crystal & case & functional & remark & est. post-escape outward K.E. of HCl (recoil energy 1.994 eV) [eV] & est. post-escape outward K.E. of HCl (recoil energy 2.161 eV) [eV] & est. post-escape outward K.E. of HCl (recoil energy 2.979 eV) [eV] & outward kinetic energy of escaped chlorine (estimated, 7.786 eV recoil) [eV] & outward kinetic energy of escaped chlorine (estimated, 8.214 eV recoil) [eV] \\
\hline
reconstructed a-SiO₂ surface with OH, further modified with 2.8 HCl per nm² & recoil ejection of Cl from the surface, kick along the outward normal to the Cl atom, which has no covalent bonds to the surface and lies 0.25 Å below the highest atom, 1.45 nm² cell at 0 K & r2SCAN molecular dynamics & not checked against measurements; a learned potential made the glass & 0.06 & 0.12 & 0.13 & 0.26 & 0.85 \\